Computed values

MS-PBEl gives the (11-20) surface of WC-type ZrSe (P-6m2) (5.3 Å film) (remark: doubtful: it includes the strain energy of another functional's geometry) a surface energy of 1.25 J/m².

MACE-MPA-0 (machine-learned potential) predicts that a (110) slab of Ti3GaO (Cmcm, no. 63) (5.9 Å thick) has a surface energy of 1.86 J/m².

HSE12s predicts that a (100) slab of FePt4 (I4/m, no. 87) (6.1 Å thick) (remark: doubtful: it includes the strain energy of another functional's geometry) has a surface energy of 2.09 J/m².

HSE predicts that a (010) slab of Ba3Mg2As4 (C2/m, no. 12) (4.5 Å thick) (remark: doubtful: it includes the strain energy of another functional's geometry) has a surface energy of 0.67 J/m².

HSE gives a (001) slab of BaMgO2 (Pnma, no. 62) (6.0 Å thick) (remark: doubtful: it includes the strain energy of another functional's geometry) a surface energy of 0.81 J/m².

r²SCAN gives a (100) slab of Pd8SbP2 (C2/m, no. 12) (10.6 Å thick) a surface energy of 1.17 J/m².

GGA-PBEsol gives a (10-10) slab of BaZrNb2O8 (P-3m1, no. 164) (5.1 Å thick) a surface energy of 1.67 J/m².

r²SCAN predicts that a (110) slab of ZrAg2In (Fm-3m, no. 225) (4.7 Å thick) has a surface energy of 1.10 J/m².

SevenNet-0 (machine-learned potential) gives a (11-20) slab of PtPdNi2 (R3m, no. 160) (8.0 Å thick) a surface energy of 1.83 J/m².

PET-MAD-S 1.6 (machine-learned potential) gives a (010) slab of La2Mo2C3 (C2/m, no. 12) (6.9 Å thick) a surface energy of 1.72 J/m².

PET-OMat-S (machine-learned potential) predicts that the (110) surface of K2MnH6 (Fm-3m) (8.6 Å film) has a surface energy of 0.16 J/m².

r2SCAN+SOC gives the (0001) surface of HfGe2 (P6222) (11.6 Å film) (remark: doubtful: it includes the strain energy of another functional's geometry) a surface energy of 1.68 J/m².

r²SCAN gives a (10-11) slab of ilmenite-type magnesium metagermanate (R-3, no. 148) (8.2 Å thick) a surface energy of 1.82 J/m².

EAM (force field) predicts that a (110) slab of ZrPtCuAl (F-43m, no. 216) (6.7 Å thick) has a surface energy of 1.67 J/m².

r²SCAN gives a (110) slab of TiPt2CuAl2 (P2/m, no. 10) (11.3 Å thick) a surface energy of 0.76 J/m².

SevenNet-l3i5 (machine-learned potential) predicts that a (10-10) slab of Zr3IrNi2Zn3 (P-62m, no. 189) (18.3 Å thick) has a surface energy of 1.49 J/m².

LDA gives the (010) surface of Mg2Ag3In (Cmmm) (13.9 Å film) (remark: doubtful: it includes the strain energy of another functional's geometry) a surface energy of 1.01 J/m².

GGA-PBEsol predicts that the (11-20) surface of FrScSe2 (P63/mmc) (4.0 Å film) has a surface energy of 0.23 J/m².

HSEsol predicts that the (100) surface of BaPd2Al5 (Immm) (10.4 Å film) (remark: doubtful: it includes the strain energy of another functional's geometry) has a surface energy of 1.29 J/m².

HSE03 gives the (010) surface of CoNi (Pnma) (7.9 Å film) (remark: doubtful: it includes the strain energy of another functional's geometry) a surface energy of 1.53 J/m².

GGA-PBEsol predicts that the (101) surface of IrCu (P4/nmm) (10.1 Å film) has a surface energy of 2.54 J/m².

SCAN+rVV10 gives a (110) slab of RuIr4 (I4/m, no. 87) (8.5 Å thick) (remark: doubtful: it includes the strain energy of another functional's geometry) a surface energy of 3.92 J/m².

PET-MAD-S 1.6 (machine-learned potential) predicts that a (110) slab of NaLiZnSe2 (C2/m, no. 12) (7.6 Å thick) has a surface energy of 0.56 J/m².

HSE predicts that a (100) slab of SrCd2Ge2 (I4/mmm, no. 139) (4.5 Å thick) (remark: doubtful: it includes the strain energy of another functional's geometry) has a surface energy of 0.67 J/m².

r²SCAN predicts that the (11-20) surface of AgAl7 (R-3m) (4.3 Å film) has a surface energy of 1.05 J/m².

mBEEF predicts that a (110) slab of Ta3Au (P4/mmm, no. 123) (9.5 Å thick) has a surface energy of 2.12 J/m².

HISS gives a (11-20) slab of Ta3AsP2 (P-6m2, no. 187) (6.6 Å thick) (remark: doubtful: it includes the strain energy of another functional's geometry) a surface energy of 2.61 J/m².

r²SCAN gives the (11-20) surface of CaZnSbH (R-3m) (10.8 Å film) a surface energy of 0.54 J/m².

r2SCAN+SOC gives a (10-10) slab of BaRhPt2Ga4 (R-3m, no. 166) (4.9 Å thick) (remark: doubtful: it includes the strain energy of another functional's geometry) a surface energy of 1.11 J/m².

LDA gives the (110) surface of Pb3SnS2Se2 (P4/mmm) (11.9 Å film) (remark: doubtful: it includes the strain energy of another functional's geometry) a surface energy of 0.37 J/m².

LDA gives a (100) slab of Y2Sc2Ge2N (I4/mmm, no. 139) (8.5 Å thick) (remark: doubtful: it includes the strain energy of another functional's geometry) a surface energy of 1.65 J/m².

PET-OMat-S (machine-learned potential) predicts that a (100) slab of YTi2Ga2 (I4/mmm, no. 139) (6.0 Å thick) has a surface energy of 1.47 J/m².